{"formula": "Tl2AlPu3O12", "sg": "C2/m", "xc": "r²SCAN shifted to the HSE06 gap", "real part of the refractive index for E ∥ c at 589 nm": 2.31, "refractive index along a* (λ = 589 nm)": 2.39, "refractive index along the b axis at 589 nm": 2.73}